Computed values

gas-phase reaction Hf(N(CH3)2)3Cp + cyclo[NHSiH2NHSiH2] → Hf(cyclo[NSiH2NHSiH2])(N(CH3)2)2Cp + HN(CH3)2, second reactant: a molecular model of a silazane ring of two Si; surface modeled: silicon nitride | ωB97X-D3(BJ) (remark: a structure keeps a stray imaginary mode) | length of the reacting H–N bond in the second reactant 1.00 Å | MBO of the reacting H–N bond in reactant 2 0.96
the reactant complex of the gas-phase reaction C6H5NH2 + Si(NH2)(OSiH3)3 → NH3 + Si(OSiH3)3(NHC6H5), singlet; second reactant: a molecular model of an amino group on oxide; surface modeled: silicon oxynitride | ωB97X-D3(BJ) | H–N separation for the bond that undergoes scission in the reaction 1.01 Å | H-N Mayer bond order (bond broken by the reaction) 0.95 | Si–N separation for the bond that undergoes scission in the reaction 1.71 Å | Si-N Mayer bond order (bond broken by the reaction) 1.26 | d(H–N) for the bond formed by the reaction 2.37 Å | Mayer bond order for the hydrogen–nitrogen bond established in the course of the reaction 0.03
product complex of the gas-phase reaction Si(CH3)3(NHSi(CH3)3) + Si(OH)(NH2)3 → Si(CH3)3(OSi(NH2)3) + Si(CH3)3(NH2), singlet; second reactant: a molecular model of a silanol on nitride; surface modeled: silicon nitride | ωB97X-D3(BJ) | d(H–N) for the bond formed by the reaction 1.01 Å | Mayer bond order for the hydrogen–nitrogen bond established in the course of the reaction 0.94
the gas-phase reaction C6H5NH2 + cyclo[NHSiH2NHSiH2] → C6H5NHSiH2NHSiH2NH2, second reactant: a molecular model of a silazane ring of two Si; surface modeled: silicon nitride | ωB97X-D3(BJ) | H–N distance in the product (broken bond) 3.79 Å | H–N Mayer bond order in the product (broken bond) 0.00 | r_H–N (new bond, product geometry) 1.01 Å | Mayer bond order between the newly bonded H and N atoms in the product 0.94 | r_Si–N (new bond, product geometry) 1.74 Å | Mayer bond order between the newly bonded Si and N atoms in the product 1.09
gas-phase reaction Hf(N(CH3)2)4 + Si(OH)(NH2)3 → Hf(OSi(NH2)3)(N(CH3)2)3 + HN(CH3)2, second reactant: a molecular model of a silanol on nitride; surface modeled: silicon nitride | ωB97X-D3(BJ) | newly formed H–N bond distance in product 2 1.01 Å | Mayer's bond order for the new hydrogen-nitrogen bond in the second-listed product 0.98
transition state of the gas-phase protolysis Cu(iPr-amd) + CH3OH → Cu(CH3O) + HiPr-amd, singlet path; HiPr-amd: N,N'-diisopropylacetamidine, iPr-amd: N,N'-diisopropylacetamidinate | ωB97X-D3(BJ) | incipient H–N bond distance 1.42 Å | Mayer bond order of the incipient H···N bond 0.34
transition state of the gas-phase reaction HN(CH3)2 + Si(OCH3)(OSiH3)3 → CH3OH + Si(OSiH3)3(N(CH3)2), singlet path, step 1 of 2; second reactant: a molecular model of a methoxy group; surface modeled: silica | ωB97X-D3(BJ) | H–N separation for the bond that undergoes scission in the reaction 1.02 Å | H-N Mayer bond order (bond broken by the reaction) 0.90 | Si–O separation for the bond that undergoes scission in the reaction 2.26 Å | Si-O Mayer bond order (bond broken by the reaction) 0.20 | d(H–O) for the bond formed by the reaction 2.05 Å | Mayer bond order for the hydrogen–oxygen bond established in the course of the reaction 0.03
the gas-phase reaction HfI4 + cyclo[NHSiH2NHSiH2] → Hf(cyclo[NSiH2NHSiH2])I3 + HI, second reactant: a molecular model of a silazane ring of two Si; surface modeled: silicon nitride | ωB97X-D3(BJ) (remark: a structure keeps a stray imaginary mode) | length of the reacting H–N bond in the second reactant 1.00 Å | MBO of the reacting H–N bond in reactant 2 0.96